DFT results

DFT (LDA) run on Pb2TiO4 in No. 139 finished: calculated direct band gap = 1.391 eV